Hg₂CsCl₅ (C2/m, monoclinic)
functional: an optimally tuned hybrid with spin-orbit coupling
calculated band gap: 5.02 eV

LiThFeH5 (C2221)
functional: HSE06
calculated band gap: 1.21 eV